Relaxed structures from a DFT study of these cases:
- the C-H pair (interstitial C and interstitial H) in RuAl (Pm-3m); CsCl type structure, 108-site supercell
- interstitial C in RuAl (Pm-3m); CsCl type structure, 108-site supercell
- interstitial H in RuAl (Pm-3m); CsCl type structure, 108-site supercell

They can include metastable forms, forms that only their symmetry keeps from distorting, and reference structures, such as a clean host or a free molecule. Many lattices were held, and may come from another functional. Learned potentials proposed many of the starting structures, and made any amorphous part.

A supercell with interstitial C and interstitial H (54 Al, 1 C, 1 H and 54 Ru atoms), relaxed in r2SCAN:
110
Lattice="8.9484 0 8.9484 0 8.9484 8.9484 -8.9484 0 8.9484" pbc="T T T"
Ru 2.981 0.001 2.983
Al -1.465 1.527 4.463
Al 1.481 1.483 4.476
Ru -5.876 0.011 5.889
Ru 2.986 0.001 5.966
H -3.451 1.517 5.981
Ru -0.003 2.982 5.971
Ru 2.976 2.965 5.975
Ru 0.001 5.971 5.97
Al -4.519 1.526 7.537
Al -1.475 1.492 7.472
Al 1.488 1.471 7.456
Al 4.475 1.482 7.468
Al -1.465 4.502 7.488
Al 1.469 4.457 7.474
Ru 8.947 0.001 8.948
Ru -2.976 2.981 8.947
Ru 0.001 2.97 8.948
Ru 2.976 2.982 8.943
Ru -2.979 5.972 8.949
Ru -0.003 5.984 8.946
Ru 2.988 0.001 8.978
Ru 5.96 0.003 8.988
Ru 2.975 5.965 8.95
Al -7.461 1.47 10.44
Al -4.475 1.482 10.433
Al -1.49 1.471 10.437
Al 1.484 1.491 10.432
Al 4.468 1.531 10.43
Al 7.462 1.495 10.437
Al -4.472 4.457 10.428
Al -1.473 4.457 10.418
Al 1.46 4.501 10.406
Al 4.476 4.493 10.424
Al -1.489 7.458 10.438
Al 1.484 7.475 10.44
Ru -2.982 0 11.933
Ru 0.031 0 11.937
Ru -8.943 2.983 11.924
Ru -5.974 2.965 11.925
Ru -2.973 2.965 11.923
Ru -0.004 2.982 11.924
Ru 6.005 3.038 11.892
Ru 2.923 3.054 11.87
Ru -2.947 5.915 11.893
Ru 0.003 5.964 11.924
Ru 2.97 5.987 11.918
Ru -0.034 8.947 11.936
Ru 5.889 0.017 12.018
C 4.468 0.004 13.415
Al -4.475 1.49 13.42
Al -1.479 1.482 13.422
Al 1.485 1.531 13.416
Al 4.423 1.937 13.35
Al -4.473 4.4 13.422
Al -7.469 4.458 13.425
Al -1.478 4.456 13.422
Al 1.478 4.493 13.426
Al 7.484 4.506 13.405
Al 4.462 4.561 13.408
Al -4.47 7.026 13.426
Al -1.469 7.403 13.407
Al 1.482 7.466 13.424
Al 4.473 7.459 13.419
Ru -2.98 0.001 14.915
Ru 0.041 0.003 14.908
Ru -2.973 2.963 14.922
Ru 0 2.98 14.918
Ru 2.951 3.035 14.948
Ru 6 3.083 14.929
Ru 0.006 5.961 14.92
Ru 2.976 5.987 14.924
Ru 5.97 5.982 14.922
Ru -2.992 8.839 14.893
Ru -0.032 8.944 14.911
Ru -6.002 5.915 14.951
Ru -2.943 5.905 14.955
Al -1.486 1.471 16.408
Al 1.491 1.495 16.41
Al -4.476 4.456 16.419
Al -1.466 4.452 16.428
Al 1.473 4.491 16.424
Al 4.466 4.495 16.429
Al -4.483 7.408 16.426
Al -1.467 7.433 16.431
Al -7.461 7.455 16.407
Al 1.491 7.477 16.406
Al 4.476 7.468 16.419
Al 7.459 7.479 16.406
Ru -2.977 2.98 17.894
Ru 0.001 2.968 17.897
Ru 2.967 2.991 17.911
Ru -2.977 5.96 17.902
Ru 0.007 5.974 17.902
Ru 2.978 5.97 17.897
Ru -5.971 8.939 17.871
Ru -2.984 8.944 17.865
Ru 0.005 8.946 17.9
Al -1.468 4.493 19.368
Al 1.47 4.459 19.374
Al 4.474 7.424 19.384
Al -4.474 7.466 19.378
Al -1.488 7.476 19.386
Al 1.491 7.455 19.385
Ru 2.948 5.913 20.845
Ru -2.973 5.988 20.867
Ru 0.002 5.972 20.874
Ru 3.019 8.939 20.916
Al 1.488 7.422 22.372
Al -1.48 7.466 22.374

A supercell with interstitial C and interstitial H (54 Al, 1 C, 1 H and 54 Ru atoms), relaxed in r2SCAN:
110
Lattice="8.9484 0 8.9484 0 8.9484 8.9484 -8.9484 0 8.9484" pbc="T T T"
Ru -3.029 0.004 3.036
Ru -0.007 0.025 2.966
Al -1.475 1.529 4.474
Al 1.488 1.488 4.474
Ru -5.902 -0.001 5.907
Ru -3.029 0.004 5.912
Ru -0.007 0.025 5.982
Ru 2.987 0.001 5.968
Ru -2.944 3.032 6.002
Ru 0 2.982 5.974
Ru 2.97 2.96 5.98
Ru -0.005 5.964 5.972
Al -4.47 1.525 7.462
Al -1.489 1.498 7.468
Al 1.498 1.48 7.473
Al 4.479 1.482 7.468
Al 1.459 4.444 7.492
Al -1.474 4.492 7.482
Ru -5.959 0.001 8.915
Ru -0.001 5.98 8.949
Ru 0.001 0.001 8.953
Ru 2.99 0.001 8.982
Ru -2.977 2.981 8.951
Ru -0.003 2.966 8.957
Ru 2.98 2.978 8.956
Ru -2.977 5.97 8.959
Ru 2.974 5.965 8.952
Al -7.45 1.48 10.423
Al -4.47 1.482 10.428
Al -1.494 1.47 10.442
Al 1.491 1.489 10.442
Al 4.479 1.525 10.435
Al 7.459 1.498 10.429
Al -4.485 4.445 10.417
Al -1.465 4.455 10.423
Al 1.471 4.491 10.421
Al 4.479 4.493 10.427
Al -1.476 7.46 10.438
Al 1.493 7.475 10.435
Ru -5.961 0.001 11.929
Ru -5.978 2.96 11.917
Ru -2.976 2.969 11.924
Ru 0.002 2.976 11.927
Ru 2.949 3.036 11.895
Ru 6.004 3.032 11.895
Ru -2.967 5.922 11.876
Ru 0.005 5.967 11.926
Ru 2.977 5.982 11.922
Ru 3.046 -0.001 11.99
Al -4.472 1.491 13.423
Al -1.485 1.483 13.423
Al 1.491 1.523 13.423
Al 4.47 1.916 13.423
Al -7.478 4.448 13.423
Al -4.498 4.382 13.423
Al -1.466 4.446 13.423
Al 1.481 4.49 13.423
Al 4.476 4.546 13.423
Al 7.469 4.488 13.423
H -2.865 6.574 13.423
Al -4.628 7.029 13.423
Al -1.342 7.51 13.423
Al 1.493 7.47 13.423
Al 4.474 7.456 13.423
C -4.434 8.937 13.423
Ru -2.976 2.969 14.922
Ru 0.002 2.976 14.918
Ru 0.005 5.967 14.92
Ru 2.977 5.982 14.923
Ru 5.976 5.981 14.924
Ru 5.966 8.944 14.914
Ru 2.949 3.036 14.951
Ru -6.027 5.892 14.971
Ru -2.967 5.922 14.969
Al -1.494 1.47 16.404
Al 1.491 1.489 16.404
Al -4.485 4.445 16.429
Al -1.465 4.455 16.422
Al 1.471 4.491 16.424
Al 4.479 4.493 16.418
Al -4.487 7.427 16.418
Al -7.462 7.46 16.41
Al -1.476 7.46 16.407
Al 1.493 7.475 16.41
Al 4.475 7.463 16.417
Al 7.458 7.476 16.409
Ru 0.001 0.001 17.892
Ru -2.977 2.981 17.894
Ru -0.003 2.966 17.888
Ru 2.98 2.978 17.889
Ru -2.977 5.97 17.886
Ru -0.001 5.98 17.896
Ru 2.974 5.965 17.893
Ru -2.986 8.946 17.863
Ru 5.962 8.946 17.931
Al 1.459 4.444 19.353
Al -1.474 4.492 19.363
Al 4.462 7.427 19.376
Al -4.474 7.463 19.377
Al -1.49 7.476 19.385
Al 1.487 7.46 19.384
Ru 2.922 5.892 20.823
Ru 0 2.982 20.871
Ru -2.973 5.981 20.87
Ru -0.005 5.964 20.873
Ru -2.982 8.944 20.88
Ru 0.032 8.947 20.887
Al 1.476 7.419 22.371
Al -1.482 7.465 22.371
Ru 0.032 8.947 23.855

A supercell with interstitial C and interstitial H (54 Al, 1 C, 1 H and 54 Ru atoms), relaxed in r2SCAN:
110
Lattice="8.9484 0 8.9484 0 8.9484 8.9484 -8.9484 0 8.9484" pbc="T T T"
Ru -0.037 0 2.988
Ru 2.98 0 2.983
Ru -0.001 2.977 2.978
Al -1.49 1.526 4.474
Al 1.479 1.482 4.474
Ru -3.05 0 5.905
Ru -0.037 0 5.961
Ru 2.98 0 5.965
Ru -2.945 3.034 6.004
Ru -0.001 2.977 5.971
Ru 2.974 2.959 5.975
Ru -0.006 5.958 5.975
Al -4.476 1.525 7.465
Al -1.489 1.49 7.461
Al 1.488 1.47 7.46
Al 4.474 1.478 7.468
Al -1.473 4.49 7.481
Al 1.469 4.452 7.479
Ru -5.964 0 8.914
Ru -2.99 0 8.912
Ru -2.979 2.98 8.946
Ru 0 2.97 8.947
Ru 2.978 2.982 8.946
Ru 0 5.979 8.95
Ru 0.002 0 8.958
Ru 2.985 0 8.983
Ru 5.959 0 8.985
Ru -5.97 2.982 8.951
Ru 5.969 2.98 8.951
Ru -2.979 5.969 8.951
Ru 2.978 5.967 8.951
Al -7.461 1.47 10.436
Al -4.474 1.478 10.429
Al -1.499 1.483 10.429
Al 1.494 1.504 10.436
Al 4.473 1.525 10.432
Al 7.459 1.49 10.436
Al -4.469 4.451 10.422
Al -1.473 4.458 10.416
Al 1.469 4.496 10.418
Al 4.48 4.497 10.422
Al -1.489 7.459 10.436
Al 1.488 7.478 10.436
Ru -2.978 0 11.93
Ru 0.025 0 11.903
Ru -5.974 2.959 11.921
Ru -2.976 2.967 11.92
Ru -0.006 2.99 11.922
Ru 6.003 3.034 11.893
Ru 2.96 3.053 11.884
Ru -5.988 5.896 11.884
Ru -2.945 5.914 11.893
Ru -0.001 5.972 11.926
Ru 2.974 5.989 11.921
Ru 3.035 0 11.988
Ru 5.899 0 11.992
H 0.743 0 13.423
C 4.467 0 13.423
Al -4.471 1.488 13.423
Al -1.494 1.498 13.423
Al 1.531 1.646 13.423
Al 4.473 1.926 13.423
Al -7.469 4.446 13.423
Al -4.47 4.394 13.423
Al -1.482 4.459 13.423
Al 1.479 4.503 13.423
Al 7.467 4.489 13.423
Al 4.478 4.554 13.423
Al -4.475 7.022 13.423
Al -1.49 7.422 13.423
Al 1.479 7.467 13.423
Al 4.477 7.46 13.423
Ru -2.978 0 14.915
Ru 0.025 0 14.942
Ru 3.035 0 14.857
Ru -2.976 2.967 14.925
Ru -0.006 2.99 14.923
Ru -0.001 5.972 14.919
Ru 2.974 5.989 14.924
Ru 5.972 5.982 14.925
Ru 2.96 3.053 14.961
Ru -5.988 5.896 14.961
Ru -2.945 5.914 14.952
Al -1.499 1.483 16.416
Al 1.494 1.504 16.409
Al -4.469 4.451 16.423
Al -1.473 4.458 16.429
Al 1.469 4.496 16.427
Al 4.48 4.497 16.423
Al -7.454 7.444 16.409
Al -4.476 7.424 16.413
Al -1.489 7.459 16.409
Al 1.488 7.478 16.409
Al 4.474 7.47 16.416
Al 7.45 7.465 16.416
Ru 0.002 0 17.888
Ru 0 2.97 17.898
Ru -2.979 5.969 17.895
Ru 0 5.979 17.895
Ru 2.978 5.967 17.894
Al -1.473 4.49 19.364
Al 1.469 4.452 19.366
Al 1.494 7.444 19.385
Al 4.473 7.424 19.381
Al -4.474 7.47 19.377
Al -1.499 7.465 19.378
Ru -2.976 5.982 20.868
Ru -0.006 5.958 20.87
Al 1.531 7.302 22.371
Al -1.494 7.451 22.371

A supercell with interstitial C and interstitial H (54 Al, 1 C, 1 H and 54 Ru atoms), relaxed in r2SCAN:
110
Lattice="8.9484 0 8.9484 0 8.9484 8.9484 -8.9484 0 8.9484" pbc="T T T"
Ru -3.031 0 3.036
Ru -0.034 0 2.989
Ru 2.982 0 2.986
C -4.442 0 4.459
Al -1.482 1.531 4.474
Al 1.48 1.482 4.476
Ru -5.876 0 5.923
Ru -3.043 0 5.901
Ru -0.036 0 5.962
Ru 2.982 0 5.967
Ru -2.945 3.034 6.003
Ru 0.002 2.979 5.973
Ru 2.974 2.962 5.976
Ru -0.006 5.96 5.976
Al -4.467 1.536 7.471
Al -1.487 1.492 7.462
Al 1.49 1.469 7.462
Al 4.474 1.478 7.466
Al -1.474 4.49 7.481
Al 1.472 4.455 7.48
Ru -5.96 0 8.913
Ru -2.986 0 8.915
Ru 8.946 0 8.946
Ru 0.001 2.968 8.949
Ru 2.978 2.98 8.947
Ru 5.965 2.981 8.948
Ru 0.003 0 8.952
Ru 2.986 0 8.99
Ru 5.958 0 8.986
Ru -5.968 2.983 8.953
Ru -2.975 2.979 8.951
Ru -0.001 5.976 8.951
Ru 2.981 5.966 8.953
Al -7.459 1.469 10.436
Al -4.473 1.478 10.43
Al -1.489 1.466 10.439
Al 1.489 1.495 10.443
Al 4.474 1.524 10.436
Al 7.462 1.494 10.434
Al -4.468 4.451 10.423
Al -1.479 4.463 10.411
Al 1.472 4.496 10.416
Al 4.481 4.497 10.423
Al -1.486 7.454 10.434
Al 1.489 7.48 10.436
Ru -2.982 0 11.934
Ru 0.037 0 11.943
Ru -8.947 2.979 11.925
Ru -5.974 2.96 11.922
Ru -2.974 2.964 11.921
Ru -0.017 3.002 11.908
Ru 6.004 3.035 11.893
Ru 2.959 3.051 11.883
Ru -2.945 5.914 11.893
Ru 0.001 5.97 11.925
Ru 2.975 5.989 11.922
Ru 3.045 0 12.011
Al -4.472 1.49 13.426
Al -1.481 1.492 13.416
Al 1.477 1.642 13.37
Al 4.472 1.928 13.421
Al -7.47 4.449 13.421
Al -4.472 4.396 13.424
Al -1.481 4.461 13.425
Al 1.479 4.5 13.421
Al 7.467 4.487 13.425
Al 4.476 4.553 13.424
Al -4.476 7.02 13.421
Al -1.482 7.417 13.422
Al 1.48 7.466 13.424
Al 4.476 7.458 13.426
H 1.511 0 14.22
Ru -2.971 0 14.913
Ru -0.005 0 14.924
Ru -2.975 2.967 14.924
Ru -0.006 2.989 14.924
Ru 0.002 5.969 14.921
Ru 2.974 5.987 14.924
Ru 5.973 5.982 14.924
Ru 2.949 3.038 14.953
Ru -6 5.91 14.953
Ru -2.945 5.914 14.951
Al -1.5 1.486 16.419
Al 1.488 1.509 16.424
Al -4.473 4.456 16.419
Al -1.474 4.459 16.429
Al 1.472 4.494 16.428
Al 4.476 4.492 16.419
Al -7.461 7.44 16.424
Al -4.467 7.412 16.419
Al -1.487 7.456 16.41
Al 1.49 7.479 16.41
Al 4.474 7.471 16.415
Al 7.449 7.463 16.419
Ru -0.001 2.972 17.9
Ru -2.975 5.97 17.899
Ru 0.001 5.981 17.897
Ru 2.978 5.969 17.896
Ru 5.965 5.968 17.897
Al -1.479 4.485 19.359
Al 1.472 4.452 19.364
Al 4.474 7.425 19.384
Al -4.473 7.47 19.379
Al -1.489 7.483 19.387
Al 1.489 7.454 19.392
Ru 2.959 5.898 20.831
Ru -0.017 5.947 20.857
Ru -2.974 5.984 20.87
Al 1.477 7.307 22.319
Al -1.481 7.457 22.365

A supercell with interstitial C and interstitial H (54 Al, 1 C, 1 H and 54 Ru atoms), relaxed in r2SCAN:
110
Lattice="8.9484 0 8.9484 0 8.9484 8.9484 -8.9484 0 8.9484" pbc="T T T"
Ru -3.029 0.002 3.032
Ru -0.033 0.002 2.988
Ru 2.982 0.001 2.984
C -4.441 0.002 4.453
Al -1.481 1.532 4.475
Al 1.481 1.484 4.475
Ru -5.864 0.023 5.912
Ru -0.035 0.001 5.96
Ru 2.982 0.001 5.965
Ru -2.943 3.037 6.003
Ru 0.005 2.984 5.971
Ru 2.972 2.968 5.975
Al -4.463 1.536 7.475
Al -1.487 1.494 7.459
Al 1.49 1.472 7.459
Al 4.474 1.481 7.463
Al -1.47 4.494 7.473
Al 1.472 4.459 7.48
Ru -5.959 0.003 8.917
Ru -2.985 0 8.915
Ru 0.002 0.001 8.948
Ru -2.975 2.983 8.948
Ru 0.001 2.968 8.948
Ru 2.978 2.98 8.946
Ru 5.964 2.983 8.946
Ru -2.98 5.966 8.947
Ru 2.989 0.001 8.983
Ru 5.958 0 8.985
Ru 8.945 0.004 8.952
Ru -5.968 2.986 8.952
Ru -0.013 5.962 8.966
Ru 2.99 5.955 8.963
Al -7.458 1.473 10.437
Al -4.473 1.483 10.43
Al -1.491 1.474 10.437
Al 1.49 1.494 10.439
Al 4.474 1.529 10.434
Al 7.461 1.499 10.435
Al -1.477 4.45 10.424
Al -4.468 4.453 10.422
Al 1.473 4.489 10.423
Al 4.479 4.488 10.433
Al -1.488 7.454 10.437
Al 1.489 7.475 10.443
Ru -2.984 0 11.928
Ru 0.031 0.004 11.932
Ru -5.974 2.963 11.923
Ru -2.978 2.966 11.923
Ru -0.003 2.987 11.924
Ru 2.949 3.038 11.893
Ru 6.006 3.036 11.895
Ru -2.944 5.913 11.893
Ru 0.002 5.965 11.929
Ru 2.974 5.984 11.925
Al -4.473 1.489 13.427
Al -1.491 1.493 13.408
Al 1.482 1.548 13.407
Al 4.477 1.929 13.42
Al -4.474 4.4 13.427
Al -7.469 4.459 13.42
Al -1.48 4.458 13.425
Al 1.48 4.49 13.425
Al 7.469 4.492 13.428
Al 4.474 4.551 13.426
Al -4.474 7.023 13.418
Al -1.481 7.419 13.42
Al 1.48 7.467 13.422
Al 4.476 7.461 13.423
Ru -3.038 8.946 14.85
Ru -0.013 0.015 14.913
Ru -2.976 2.968 14.923
Ru -0.004 2.982 14.92
Ru -8.946 5.973 14.918
Ru 0.003 5.969 14.92
Ru 2.972 5.987 14.923
Ru 5.974 5.987 14.923
Ru 2.946 3.034 14.952
Ru -6.006 5.923 14.951
Ru -2.945 5.917 14.951
Al -1.501 1.484 16.423
Al 1.486 1.511 16.426
Al -4.475 4.459 16.413
Al -1.472 4.457 16.424
Al 1.471 4.492 16.424
Al 4.474 4.493 16.414
Al -4.472 7.418 16.419
Al -1.487 7.456 16.409
Al 1.489 7.48 16.408
Al 4.474 7.469 16.415
Al 7.457 7.468 16.419
Al -7.47 7.405 16.507
Ru -0.002 2.975 17.899
Ru -2.978 5.968 17.897
Ru 0 5.979 17.894
Ru 2.978 5.968 17.892
Al -1.48 4.486 19.358
Al 1.473 4.453 19.364
Al 4.476 7.422 19.38
Al -4.473 7.468 19.38
Al -1.491 7.479 19.384
Al 1.488 7.453 19.381
Ru 2.959 5.901 20.829
Ru 0.002 2.982 20.874
Ru -0.018 5.948 20.854
Ru -2.975 5.983 20.87
Ru 3.047 8.947 20.946
Al 1.475 7.36 22.267
Al -1.482 7.459 22.36
H 1.533 8.335 23.841
Ru -2.971 8.946 23.863
